Computed values

compound, symmetry, case, theory, remark, result
(001) Ta3S5 surface, No. 1, "terminated by S over S and Ta and, on the other side, terminated by Ta over S and S", r²SCAN, -, averaged surface energy E_surf 1.09 J/m^2; mean surface stress (fxx + fyy)/2 (tension positive) 0.0 N/m
HfZrO4 (HZO), No. 7, "defect pair of Si substituting for Hf and Si substituting for Hf, chemically ordered alloy", HSE, some electrons of Si_Hf–Si_Hf(-2) may be the host's own; some electrons of Si_Hf(-2) may be the host's own, binding energy Eb for Fermi energy at the conduction band edge (> 0 is attractive) -0.15 eV
(101) Zr2Ni2GaBi surface, No. 122, "terminated by Ni over ZrBi, Ni and ZrGa and, on the other side, terminated by ZrBi over Ni and ZrGa", r²SCAN, -, averaged surface energy E_surf 1.71 J/m^2; ESS − EV (filled surface states) 0.31 eV; mean surface stress (fxx + fyy)/2 (tension positive) 1.7 N/m
YAl7N8, No. 8, "antisite Al on the Y sublattice, at the defect's most favorable μ limit", r²SCAN with HSE06 band edges, "Its formation energy is below zero at every Fermi level, so either the crystal takes up this defect in bulk, or a competing phase that would limit it isn't listed", defect formation energy of the 0 charge state for EF at the valence band edge -2.54 eV
ZnGa2S4 (zinc thiogallate), No. 111, Co substituting for Zn, r²SCAN with HSE06 band edges, further charges may be stable, full width at half maximum of the emission band at 300 K for electron capture at charge +1 0.32 eV
(210) perovskite cesium cadmium fluoride surface, -, terminated by a half-occupied layer of CsF over CdF2, r²SCAN, -, change in distance of the outermost Cs atoms from the slab midplane on relaxation -0.11 angstrom; change in distance of the outermost F atoms from the slab midplane on relaxation -0.06 angstrom
Pb0.733Sc0.267S, No. 225, configurationally random alloy, r²SCAN+rVV10, "The cell didn't keep the structure that is given, since its atoms moved up to 1.2 Å from their sites and it was strained by 10%, so its values are those of a distorted form", formation energy per atom -1.03 eV atom⁻¹
C17H17ClN2O3, No. 2, "S substituting for O, Wyckoff 2i, x = 0.13, y = 0.06, z = 0.26, at equilibrium with the decomposition phases", r²SCAN+rVV10 with HSE06 band edges, further charges may be stable, defect formation energy E^f for a mid-gap Fermi level 0.09 eV
Mg3V2O8, Cmce, "(010) surface, ending in half a plane of MgO2 over VO2", r²SCAN, -, ESS − EV (filled surface states) 0.87 eV; surface LUMO depth below the bulk conduction band minimum 0.13 eV; half the trace of the surface stress tensor (tensile positive) -2.0 N/m
fluorite calcium fluoride, -, defect pair of a vacancy on the Ca sublattice and La substituting for Ca, HSE, the host may rearrange around La_Ca–v_Ca(+1), (+/0) donor level above the valence band 1.22 eV; (+/0) donor level below the conduction band 8.23 eV
rutile magnesium fluoride, No. 136, "Al substituting for Mg, at the defect's most favorable μ limit", r²SCAN with HSE06 band edges, further charges may be stable, defect formation energy of the +1 charge state for EF at the valence band edge -6.16 eV; defect formation energy of the -1 charge state for EF at the valence band edge 12.31 eV
(10-10) MgRu2O6 surface, No. 150, terminated by O over 2 O and MgRu, r²SCAN, -, surface energy σ 1.25 J/m^2
diamond cubic silicon, No. 227, defect pair of a C interstitial and a substitutional Zn impurity, r²SCAN, Zn_Si–C_i(+1) can rearrange into a lower defect; Zn_Si–C_i(+1) has rearranged away from the named sites; the host may rearrange around Zn_Si–C_i(+1); Zn_Si–C_i can rearrange into a lower defect, binding energy Eb for (Zn_Si-C_i)⁺ formed from Zn_Si⁰ + C_i⁺ (> 0 is attractive) 1.38 eV
(100) cesium silver antimony chloride double perovskite surface, No. 225, "terminated by AgSbCl4 over Cs2Cl2 and, on the other side, terminated by Cs2Cl2 over AgSbCl4", r²SCAN+rVV10, -, averaged surface energy E_surf 0.27 J/m^2; mean surface stress (fxx + fyy)/2 (tension positive) 0.4 N/m
β-barium hexafluorozirconate, -, "O substituting for F, Wyckoff site 8m, x = 0, y = 0.07, z = 0.16", r²SCAN with HSE06 band edges, further charges may be stable, N_unpaired (q = +3) 0.00; N_unpaired (q = +1) 0.00; N_unpaired (q = 0) 1; N_unpaired (q = -1) 0.00
Li2Nd2Si3, Cmcm, "(100) surface, ending in Li2Nd2Si3 over Li2Nd2Si3", r²SCAN, -, half the trace of the surface stress tensor (tensile positive) 0.1 N/m